When an O atom (neighbours Ga at 1.79 Å (which has 4 O), Zn at 1.91 Å (4 O), Zn at 1.92 Å (4 O); 2.41 Å from the defect) at interstitial H (charge 0; as H on metal; nearest metals Zn at 1.8 Å, Zn at 2.0 Å, In at 2.3 Å, Ga at 2.7 Å and Ga at 3.1 Å) in amorphous InGaZnO4 (cooled at 270 K/ps) is calculated with LAK on r²SCAN geometries (remark: a learned potential made the glass; this form is never the stable one in HSE06), the Ns↑ − Ns↓ in the atom's PAW sphere is 0.004 electrons and the np↑ − np↓ within the atomic PAW sphere is 0.081 electrons.
We ran DFT (r2SCAN) on a Ga atom (neighbours O at 1.84, 1.85, 1.88 and 1.94 Å; nearest metal Ga at 2.75 Å; 2.06 Å from the defect) at an O vacancy (charge +1; the missing O was bonded to 3 Ga; nearest metals Ga at 1.9 Å, Ga at 2.1 Å, Ga at 2.4 Å, Ga at 2.8 Å and Zn at 3.1 Å) in amorphous Ga-Zn oxide (Ga:Zn = 2:1) (remark: a learned potential made the glass; this form is never the stable one in HSE06) and found that its Ns↑ − Ns↓ in the atom's PAW sphere is 0.008 electrons, its np↑ − np↓ within the atomic PAW sphere is 0.014 electrons and its d contribution to the atomic spin moment inside the PAW sphere is 0.010 electrons.
When a Zn atom (neighbours O at 2.00, 2.06, 2.13 and 2.17 Å; H at 1.85 Å; nearest metal Ga at 3.01 Å; 1.85 Å from the defect) at interstitial H (charge 0; as H on metal; nearest metals Zn at 1.9 Å, Zn at 2.5 Å, Ga at 2.5 Å, Zn at 2.7 Å and Ga at 3.0 Å) in amorphous indium gallium zinc oxide with an atomic ratio of In:Ga:Zn = 1:3:2 is calculated with DFT (r2SCAN) (remark: a learned potential made the glass; the structure isn't a minimum in HSE06; this form is never the stable one in HSE06), the Ns↑ − Ns↓ in the atom's PAW sphere is -0.004 electrons, the np↑ − np↓ within the atomic PAW sphere is 0.013 electrons and the d contribution to the atomic spin moment inside the PAW sphere is 0.047 electrons.
We ran DFT (r2SCAN) on an In atom (neighbours O at 2.03, 2.07, 2.09 and 2.13 Å; nearest metal Ga at 3.00 Å; 2.09 Å from the defect) at an O vacancy (charge +1; the missing O was bonded to 2 In and 2 Ga; nearest metals Ga at 1.8 Å, In at 2.1 Å, In at 2.2 Å, Ga at 2.5 Å and Ga at 3.8 Å) in amorphous indium gallium oxide with an atomic In:Ga ratio of 1:2 (remark: a learned potential made the glass; this form is never the stable one in HSE06) and found that its Ns↑ − Ns↓ in the atom's PAW sphere is 0.010 electrons, its np↑ − np↓ within the atomic PAW sphere is 0.010 electrons and its d contribution to the atomic spin moment inside the PAW sphere is 0.009 electrons.
We ran HSE06 on r²SCAN geometries on a Zn atom (neighbours O at 1.88, 1.93 and 2.26 Å; H at 1.67 and 1.69 Å; nearest metal Ga at 2.78 Å; 1.67 Å from the defect) at an O vacancy holding two H (charge +1; as two H on metals; the missing O was bonded to 1 In and 3 Zn; nearest metals Zn at 1.8 Å, Zn at 2.1 Å, In at 2.1 Å, Zn at 2.6 Å and Zn at 3.5 Å) in amorphous indium gallium zinc oxide with an atomic ratio of In:Ga:Zn = 1:1:2 (remark: a learned potential made the glass; this form is never the stable one in HSE06) and found that its Ns↑ − Ns↓ in the atom's PAW sphere is -0.017 electrons, its np↑ − np↓ within the atomic PAW sphere is -0.011 electrons and its d contribution to the atomic spin moment inside the PAW sphere is 0.102 electrons.
When a Ga atom (neighbours O at 1.81, 1.81 and 1.86 Å; nearest metal Ga at 2.72 Å; 1.59 Å from the defect) at an O vacancy (charge +1; the missing O was bonded to 3 Ga; nearest metals Ga at 1.6 Å, Ga at 1.7 Å, Ga at 2.6 Å, Ga at 3.3 Å and Ga at 3.4 Å) in amorphous gallium zinc oxide with an atomic Ga:Zn ratio of 5:1 is calculated with DFT (r2SCAN) (remark: a learned potential made the glass; the structure isn't a minimum in HSE06; this form is never the stable one in HSE06), the Ns↑ − Ns↓ in the atom's PAW sphere is 0.038 electrons, the np↑ − np↓ within the atomic PAW sphere is 0.082 electrons and the d contribution to the atomic spin moment inside the PAW sphere is 0.015 electrons.
When a Zn atom (neighbours O at 1.91, 1.94, 1.96 and 2.02 Å; nearest metal Zn at 2.91 Å; 3.95 Å from the defect) at interstitial H (charge 0; as H on metal; nearest metals Zn at 1.7 Å, Zn at 1.7 Å, Zn at 2.6 Å, Zn at 3.3 Å and Ga at 3.4 Å) in amorphous indium gallium zinc oxide with an atomic ratio of In:Ga:Zn = 1:3:6 is calculated with LAK on r²SCAN geometries (remark: a learned potential made the glass; the structure isn't a minimum in HSE06; this form is never the stable one in HSE06), the Ns↑ − Ns↓ in the atom's PAW sphere is -0.004 electrons, the np↑ − np↓ within the atomic PAW sphere is 0.000 electrons and the d contribution to the atomic spin moment inside the PAW sphere is 0.019 electrons.
We ran LAK on r²SCAN geometries on an O atom (neighbours Zn at 1.92 Å (which has 4 O), In at 2.20 Å (6 O), In at 2.28 Å (6 O), In at 2.31 Å (6 O); H at 2.24 Å; 2.24 Å from the defect) at interstitial H (charge 0; as H on metal; nearest metals Zn at 1.7 Å, Zn at 1.8 Å, In at 2.3 Å, In at 2.7 Å and Zn at 3.5 Å) in amorphous In-Zn oxide (In:Zn = 1:2) (remark: a learned potential made the glass; this form is never the stable one in HSE06) and found that its Ns↑ − Ns↓ in the atom's PAW sphere is 0.006 electrons and its np↑ − np↓ within the atomic PAW sphere is 0.124 electrons.